DFT results

clean Ru(0001), reaction [CH3S]* + HfCp(NMe2)3 → NMe2* + [CH3S]Hf(C5H5)(NMe2)2 (HfCp(NMe2)3 = (cyclopentadienyl)tris(dimethylamido)hafnium) at a full inhibitor layer of methanethiol (bound by MeSH → CH3S* + ½ H2; 6.3 per nm²), less one molecule per cell,, supercell area of 1.57 nm²; r2SCAN+rVV10 (remark: an unconfirmed saddle); TS bond length of the reacting Hf–S pair: 2.80 angstrom; TS bond length of the reacting Hf–N pair: 3.03 angstrom; TS bond length of the reacting N–Ru pair: 2.11 angstrom
bare Cu(111), reaction [CH3S]* + Hf(NMe2)4 → NMe2* + [CH3S]Hf(NMe2)3 (Hf(NMe2)4 = tetrakis(dimethylamido)hafnium) at a full inhibitor layer of methanethiol (bound by MeSH → CH3S* + ½ H2; 6.1 per nm²), 1.48 nm² cell; r2SCAN+rVV10 (remark: an unconfirmed saddle); TS bond length of the reacting Hf–S pair: 2.63 angstrom; TS bond length of the reacting Hf–N pair: 3.56 angstrom; TS bond length of the reacting N–Cu pair: 1.92 angstrom
clean W(110), reaction [S]* + HfCpCl3 → Cl* + [S]Hf(C5H5)Cl2* (HfCpCl3 = trichloro(cyclopentadienyl)hafnium) at a full inhibitor layer of butanethiol (bound by BuSH → C4H9* + S* + ½ H2; 2.7 per nm²), supercell area of 1.48 nm²; r2SCAN+rVV10 (remark: an unconfirmed saddle); TS bond length of the reacting Hf–S pair: 2.80 angstrom; TS bond length of the reacting Hf–Cl pair: 3.28 angstrom; TS bond length of the reacting Cl–W pair: 2.50 angstrom
amorphous HfO2 surface with an OH density of 6.7 nm⁻², reaction [C6H5S]* + HfCl4 → Cl* + [C6H5S]HfCl3 at a full inhibitor layer of benzenethiol (bound by PhSH + OH* → C6H5S* + H2O; 4.2 per nm²), supercell area of 1.19 nm²; r2SCAN+rVV10 (remark: one patch of a glass that a learned potential made; other bonds change too); min of the two reacting Hf-S distances at the TS: 2.48 angstrom; larger reactive Hf-S separation at the transition state: 3.41 angstrom; min of the two reacting Cl-Hf distances at the TS: 2.57 angstrom; larger reactive Cl-Hf separation at the transition state: 2.75 angstrom
adsorbate-free (010) face of NiSi (Miller indices referred to the Pnma cell with b shortest), reaction [C4H9S]* + HfCl4 → Cl* + [C4H9S]HfCl3* at a full inhibitor layer of butanethiol (bound by BuSH → C4H9S* + H*; 4.4 per nm²), supercell area of 1.13 nm²; r2SCAN+rVV10 (remark: the slab has a lower form); TS bond length of the reacting Hf–S pair: 2.93 angstrom; TS bond length of the reacting Hf–Cl pair: 2.33 angstrom; TS bond length of the reacting Cl–Ni pair: 5.60 angstrom; TS bond length of the reacting S–Ni pair: 2.99 angstrom